According to PBEsol, BaSr$_3$Pd (space group Pm$\bar{3}$m) has an orientation-averaged ρλ product of 29.13 10⁻¹⁶ Ω m², a Poisson's ratio from the Hill-averaged bulk and shear moduli of 0.270, a polycrystalline longitudinal elastic wave velocity v$_l$ of 3.014 km s⁻¹, a polycrystalline shear wave velocity of 1.692 km s⁻¹ and a θ$_D$ from the mean sound velocity of 158.8 K.
At the PBEsol level, Hf$_2$WSb (space group P4/mmm) shows an orientation-averaged ρλ product of 11.19 10⁻¹⁶ Ω m², a bulk resistivity × MFP, basal plane of 14.00 10⁻¹⁶ Ω m², a ρλ product along [001] of 7.989 10⁻¹⁶ Ω m², a Poisson's ratio from the Hill-averaged bulk and shear moduli of 0.315, a polycrystalline longitudinal elastic wave velocity v$_l$ of 4.107 km s⁻¹ and a polycrystalline shear wave velocity of 2.133 km s⁻¹.
According to PBEsol, VCuAl$_2$ (space group P4/mmm) has an orientation-averaged ρλ product of 15.75 10⁻¹⁶ Ω m², a bulk resistivity × MFP, basal plane of 17.40 10⁻¹⁶ Ω m², a ρλ product along [001] of 13.25 10⁻¹⁶ Ω m², a Poisson's ratio from the Hill-averaged bulk and shear moduli of 0.241, a polycrystalline longitudinal elastic wave velocity v$_l$ of 7.102 km s⁻¹ and a polycrystalline shear wave velocity of 4.146 km s⁻¹.
At the PBEsol level, CdAu$_2$Al (space group P4/mmm) shows an orientation-averaged ρλ product of 10.71 10⁻¹⁶ Ω m², a bulk resistivity × MFP, basal plane of 10.64 10⁻¹⁶ Ω m², a ρλ product along [001] of 10.84 10⁻¹⁶ Ω m² and a Poisson's ratio from the Hill-averaged bulk and shear moduli of 0.426.
According to PBEsol, Ru$_2$GaP (space group P4/mmm) has an orientation-averaged ρλ product of 12.06 10⁻¹⁶ Ω m², a bulk resistivity × MFP, basal plane of 10.71 10⁻¹⁶ Ω m², a ρλ product along [001] of 16.15 10⁻¹⁶ Ω m², a Poisson's ratio from the Hill-averaged bulk and shear moduli of 0.326, a polycrystalline longitudinal elastic wave velocity v$_l$ of 6.230 km s⁻¹ and a polycrystalline shear wave velocity of 3.163 km s⁻¹.
According to PBEsol, HfNbP2 (space group R3m) has an orientation-averaged ρλ product of 12.60 10⁻¹⁶ Ω m², a bulk resistivity × MFP, basal plane of 13.88 10⁻¹⁶ Ω m², a ρλ product along [001] of 10.63 10⁻¹⁶ Ω m², a Poisson's ratio from the Hill-averaged bulk and shear moduli of 0.290, a polycrystalline longitudinal elastic wave velocity v$_l$ of 5.809 km s⁻¹ and a polycrystalline shear wave velocity of 3.158 km s⁻¹.
According to PBEsol, TaNbWMo (space group P4mm) has an orientation-averaged ρλ product of 7.066 10⁻¹⁶ Ω m², a bulk resistivity × MFP, basal plane of 6.936 10⁻¹⁶ Ω m², a ρλ product along [001] of 7.342 10⁻¹⁶ Ω m², a Poisson's ratio from the Hill-averaged bulk and shear moduli of 0.344, a polycrystalline longitudinal elastic wave velocity v$_l$ of 5.084 km s⁻¹ and a polycrystalline shear wave velocity of 2.476 km s⁻¹.
At the PBEsol level, TiMoWAl (space group P4mm) shows an orientation-averaged ρλ product of 16.90 10⁻¹⁶ Ω m², a bulk resistivity × MFP, basal plane of 13.75 10⁻¹⁶ Ω m², a ρλ product along [001] of 31.24 10⁻¹⁶ Ω m², a Poisson's ratio from the Hill-averaged bulk and shear moduli of 0.285, a polycrystalline longitudinal elastic wave velocity v$_l$ of 5.791 km s⁻¹ and a polycrystalline shear wave velocity of 3.175 km s⁻¹.